Q: What does HSE06 on r²SCAN geometries give for an In atom (with a share of the trapped electrons; neighbours O at 2.15, 2.22, 2.23 and 2.23 Å; nearest metal Ga at 2.71 Å; 5.23 Å from the defect) at an O vacancy holding one H (charge -1; as H on metal; the missing O was bonded to 2 Ga and 1 Zn; nearest metals Zn at 1.7 Å, Ga at 1.7 Å, Ga at 2.9 Å, Ga at 3.5 Å and In at 3.8 Å) in amorphous InGaZnO$_{4}$ with a low mass density of 4.75 g cm⁻³ (remark: such values missed their lab check, which had only other elements; a learned potential made the glass; metals trap two of the electrons, and in HSE06 such forms are almost never as stable as charge +1; the sign means little, as η is near 1)?
A: The quadrupole coupling C_Q of ¹¹⁵In is 119 MHz and the field-gradient asymmetry η is 0.91.